DFT results

r2SCAN+SOC run on tetragonal Ta2CrB2 (space group P4/mbm, #127), holes (remark: The undoped crystal's own electrons and holes change the coefficient by 10 μV/K or more up to 10²¹ per cm³ at 300 K, up to 10²¹ at 600 K and up to 10²¹ at 900 K, and the second set's often at heavier doping and lower temperature too. Those values hang on the overlap, and on giving electrons and holes the same relaxation time. r2SCAN can close a real gap) finished: Seebeck coefficient α for a doping density of 1e+18/cm³ at 300 K = 5 μV/K, Seebeck coefficient α for a doping density of 1e+19/cm³ at 300 K = 5 μV/K, Seebeck coefficient α for a doping density of 1e+20/cm³ at 300 K = 6 μV/K, Seebeck coefficient α for a doping density of 1e+21/cm³ at 300 K = 15 μV/K
r²SCAN run on L12 Pt3In (space group Pm-3m) finished: max. phonon frequency = 187 cm^-1, average phonon wavenumber = 113 cm^-1, first-moment Debye temperature = 218 K, largest frequency gap in the phonon band structure = 0 cm^-1, phonon zero-point energy EZP = 21.1 meV/atom, cv at 298 K = 0.139 J/g·K [measured: Debye temperature 272 K (Cu3Au type, calorimetric, extrapolated to 0 K)]
r2SCAN and r2SCAN+rVV10 run on rhombohedral Bi3SbTe6 (space group R-3m, #166) finished: ε(0) = 88.6
r2SCAN and r2SCAN+rVV10 run on trigonal GaAlTeS (space group P3m1, #156) finished: electronic dielectric constant = 6.82, ionic permittivity = 2.05, refractive index = 2.61, birefringence = 0.439, below-bandgap Fresnel reflectance = 0.199, electronic polarizability αe = 16.4 Å³ per formula unit
HSE06+SOC run on ScHCl (space group R-3m), electrons finished: Seebeck coefficient α for a doping density of 1e+18/cm³ at 600 K = -33 μV/K, Seebeck coefficient α for a doping density of 1e+19/cm³ at 600 K = -34 μV/K, Seebeck coefficient α for a doping density of 1e+20/cm³ at 600 K = -37 μV/K, Seebeck coefficient α for a doping density of 1e+21/cm³ at 600 K = -51 μV/K
HSE06+SOC run on Sn3TeS8 (space group R-3m), electrons finished: Seebeck coefficient α for a doping density of 1e+18/cm³ at 300 K = -446 μV/K, Seebeck coefficient α for a doping density of 1e+19/cm³ at 300 K = -253 μV/K, Seebeck coefficient α for a doping density of 1e+20/cm³ at 300 K = -91 μV/K, Seebeck coefficient α for a doping density of 1e+21/cm³ at 300 K = -23 μV/K
r²SCAN run on monoclinic SrS4O13 (space group C2/c, #15) finished: per-axis rms displacement of Sr atoms from equilibrium at 0 K = 0.047 Å, per-axis rms displacement of S atoms from equilibrium at 0 K = 0.049 Å, per-axis rms displacement of O atoms from equilibrium at 0 K = 0.069 Å
r2SCAN+rVV10 run on K2MgSn2S6 (space group C2/m) finished: max. phonon frequency = 364 cm^-1, frequency of the uppermost LO branch as q → 0 = 364 cm^-1, average phonon wavenumber = 195 cm^-1, first-moment Debye temperature = 375 K, largest frequency gap in the phonon band structure = 0 cm^-1, phonon zero-point energy EZP = 36.3 meV/atom